DFT results

- CsLaTi2O6 [P4/mmm]: DFT (PBE) (remark: doubtful) mean electron mass 0.66 electron masses